{"compound": "tantalum adatom on ruthenium (0001)", "method": "r2SCAN+rVV10", "distance to the nearest Ru atom (at the easiest hop's saddle) [Å]": 2.31, "height above the clean surface's outermost atom (at the easiest hop's saddle) [Å]": 1.79, "Bader charge (at the easiest hop's saddle) [e]": 0.85, "magnitude of its Hirshfeld spin moment (at the easiest hop's saddle) [μB]": 0.00}
{"compound": "isolated Cu adatom on a pseudomorphic Ru monolayer on Rh(111)", "method": "PBEsol", "remark": "the added element's arrangement is assumed", "distance to the nearest Ru atom (at its lowest site) [Å]": 2.47, "height above the clean surface's outermost atom (at its lowest site) [Å]": 1.88, "Bader charge (at its lowest site) [e]": 0.09, "magnitude of its Hirshfeld spin moment (at its lowest site) [μB]": 0.00, "energy in the hcp hollow less that in the fcc hollow [eV]": -0.017}
{"compound": "isolated Cu adatom on W(110) with 25% Ru in the top layer", "method": "r2SCAN+rVV10", "remark": "the added element's arrangement is assumed", "distance to the nearest Ru atom (at its lowest site) [Å]": 2.46, "height above the clean surface's outermost atom (at its lowest site) [Å]": 1.77, "Bader charge (at its lowest site) [e]": -0.17, "magnitude of its Hirshfeld spin moment (at its lowest site) [μB]": 0.00}
{"compound": "a single Mo adatom on Cu(100) with Ru in a quarter of its top layer", "method": "PBEsol", "remark": "the adatom is metastable, as it's lower once it enters or rearranges the surface; the added element's arrangement is assumed", "distance to the nearest Ru atom (at its lowest site) [Å]": 2.12, "height above the clean surface's outermost atom (at its lowest site) [Å]": 1.55, "Bader charge (at its lowest site) [e]": 0.47, "magnitude of its Hirshfeld spin moment (at its lowest site) [μB]": 0.88}
{"compound": "single Cu adatom on a coherently strained Ru bilayer on a substrate of Ir(111)", "method": "r2SCAN+rVV10", "remark": "the program warned about an electronic state; the added element's arrangement is assumed", "distance to the nearest Ru atom (at the easiest hop's saddle) [Å]": 2.43, "height above the clean surface's outermost atom (at the easiest hop's saddle) [Å]": 1.95, "Bader charge (at the easiest hop's saddle) [e]": 0.05, "magnitude of its Hirshfeld spin moment (at the easiest hop's saddle) [μB]": 0.00}
{"compound": "Co/RuAl(110) (single adatom, bare surface)", "method": "rev-vdW-DF2", "distance to the nearest Ru atom (at the easiest hop's saddle) [Å]": 2.26, "height above the clean surface's outermost atom (at the easiest hop's saddle) [Å]": 1.74, "Bader charge (at the easiest hop's saddle) [e]": -0.31, "magnitude of its Hirshfeld spin moment (at the easiest hop's saddle) [μB]": 1.86}